Simulation summary

Within r2SCAN, ordered Hf0.25Ti0.75Ge0.5Si1.5 (P2, no. 3) is found to have a mean density of states in a window of roughly ±0.4 eV centred on EF of 0.336 states/eV per atom.

Ni2PtCo9 (P4/mmm, no. 123) (+4.5% (001) biaxial strain, out-of-plane dimension fixed) was studied in PBEsol, where its mean density of states in a window of roughly ±0.4 eV centred on EF equals 1.196 states/eV per atom, its spin polarisation of the electronic states near the Fermi level equals -70.88 %, its largest local spin magnetic moment μ_spin equals 1.736 μ_B and its average in-plane stress (tensile positive) equals 18.32 GPa.

Within vdW-DF-cx, CuCo2O2S2 (Imma) (+1% uniaxial strain along [001]) (remark: doubtful) is found to have a mean density of states in a window of roughly ±0.4 eV centred on EF of 0.565 states/eV per atom.

Al6Co2RhRu3 (Cmmm, no. 65) (+1.6% (001) biaxial strain, out-of-plane dimension fixed) was studied in PBEsol, where its mean density of states in a window of roughly ±0.4 eV centred on EF equals 0.666 states/eV per atom, its E_strained − E_unstrained equals 9.331 meV/atom and its average in-plane stress (tensile positive) equals 7.201 GPa.

ZrMoN2 (P-3m1) (P-3m1 order with 8% unlike pairs) was studied in r2SCAN, where its mean density of states in a window of roughly ±0.4 eV centred on EF equals 0.430 states/eV per atom and its configurational energy (P3m1 ordering taken as zero) equals 11.40 meV/atom.

Within PBE, Ni4CoSi10 (C2/m, no. 12) (under uniaxial strain of +1.5% in the [010] direction) is found to have a mean density of states in a window of roughly ±0.4 eV centred on EF of 0.240 states/eV per atom, an E_strained − E_unstrained of 1.645 meV/atom and an axial stress under uniaxial loading (tensile positive) of 2.526 GPa.

Within LDA, MoTi2VSi8 (P4/mmm, no. 123) is found to have a mean density of states in a window of roughly ±0.4 eV centred on EF of 0.433 states/eV per atom.

Within WC, Ni4Pd3 (R-3m, no. 166) (ferromagnetic order) is found to have a mean density of states in a window of roughly ±0.4 eV centred on EF of 1.463 states/eV per atom, a spin polarisation of the electronic states near the Fermi level of -56.89 % and a largest local spin magnetic moment μ_spin of 0.797 μ_B.

Within PBEsol, ordered Ta0.5Nb0.5Co2 (P-6m2, no. 187) ((0001) biaxial strain, ε = -2.4%) (remark: doubtful) is found to have a mean density of states in a window of roughly ±0.4 eV centred on EF of 1.400 states/eV per atom, a largest local spin magnetic moment μ_spin of 0.051 μ_B, an E_strained − E_unstrained of 21.69 meV/atom and an average in-plane stress (tensile positive) of -12.11 GPa.

Within PBE+D3(BJ), La5Pb3 (P63/mcm) is found to have a mean density of states in a window of roughly ±0.4 eV centred on EF of 1.054 states/eV per atom.

W3TaS2Se6 (Pm, no. 6) was studied in PBE+D3(BJ), where its mean density of states in a window of roughly ±0.4 eV centred on EF equals 0.253 states/eV per atom.

Within SCAN, Ti3O5 (C2/m) (+1% biaxial strain in the (100) plane) is found to have a mean density of states in a window of roughly ±0.4 eV centred on EF of 0.397 states/eV per atom.

Within PBE, ordered Ta0.25Nb0.75O2 (Cmmm, no. 65) is found to have a mean density of states in a window of roughly ±0.4 eV centred on EF of 0.455 states/eV per atom.

ThCr2Si2-type Co2BaAs2 (I4/mmm, no. 139) (AFM, alternating (100) planes) was studied in PBE, where its mean density of states in a window of roughly ±0.4 eV centred on EF equals 0.860 states/eV per atom, its largest local spin magnetic moment μ_spin equals 0.000 μ_B and its E − E(FM start) equals 16.81 meV per Co atom.

Mn2Rh2SbPb3 (Pm, no. 6) was studied in PBE, where its mean density of states in a window of roughly ±0.4 eV centred on EF equals 0.567 states/eV per atom and its largest local spin magnetic moment μ_spin equals 3.529 μ_B.

Within PBE, Pt4CuAl10 (I4/mmm) (+2.4% uniaxial strain along [110], other dimensions held) is found to have a mean density of states in a window of roughly ±0.4 eV centred on EF of 0.374 states/eV per atom, an E_strained − E_unstrained of 4.810 meV/atom and an axial stress under uniaxial loading (tensile positive) of 3.663 GPa.